## BaPb3V2O8 (space group Amm2)
MACE-MPA-0 (machine-learned potential) results
remark: doubtful: the cell and its end members may not have kept one structure
mixing energy relative to Ba₂VO₄ and Pb₂VO₄ in the I4/mmm structure: -2.434 meV atom⁻¹

## BaPbVO4 (space group Cmcm)
MACE-MPA-0 (machine-learned potential) results
remark: doubtful: the cell and its end members may not have kept one structure
mixing energy relative to Ba₂VO₄ and Pb₂VO₄ in the I4/mmm structure: -4.769 meV atom⁻¹